DFT results

Task: estimate the PBEsol ΔSCF on r²SCAN geometries result for the Li-O pair (LiGa–ON) in wurtzite gallium nitride (charge -1, atom: Li with 3 N at 2.00 to 2.01 Å and 1 O at 2.12 Å, part of the defect) (remark: such values missed their lab check, which had only other elements).
Answer: Li 1s core-level binding energy shift relative to substitutional Li on the Ga site in charge state -2 0.90 eV

Task: estimate the PBEsol ΔSCF on r²SCAN geometries result for the Al-Li pair (AlGa–LiGa) in beta-gallium oxide (space group C2/m) (charge -2, on the Ga site with 6 O at 1.94 to 2.07 Å, atom: Li with 6 O at 1.97 to 2.29 Å, part of the defect) (remark: such values missed their lab check, which had only other elements).
Answer: Li 1s core-level binding energy shift relative to substitutional Li on the Ga site in charge state -2 0.03 eV

Task: estimate the PBEsol ΔSCF on r²SCAN geometries result for the Li-Li pair (Li<sub>Zn</sub>–Li<sub>i</sub>) in wurtzite zinc oxide (charge 0, atom: Li with 4 O at 1.82 to 2.04 Å, 1 Li at 2.07 Å and 3 Zn at 2.45 to 2.54 Å, part of the defect) (remark: such values missed their lab check, which had only other elements).
Answer: Li 1s core-level binding energy shift relative to substitutional Li on the Zn site in charge state -1 1.07 eV

Q: What does PBEsol ΔSCF on r²SCAN geometries give for the Li-Ti pair (LiMg–TiMg) in rock-salt magnesium oxide (charge +1, atom: Li with 6 O at 2.06 to 2.25 Å, part of the defect) (remark: such values missed their lab check, which had only other elements)?
A: The Li 1s core-level binding energy shift relative to substitutional Li on the Mg site in charge state -1 is 0.83 eV.

Q: What does PBEsol ΔSCF on r²SCAN geometries give for Li on Al's site next to Y on Al's site in wurtzite AlN (space group P63mc) (charge -2, atom: Li with 4 N at 1.99 to 2.12 Å, part of the defect) (remark: such values missed their lab check, which had only other elements)?
A: The Li 1s core-level binding energy shift relative to substitutional Li on the Al site in charge state -2 is 0.07 eV.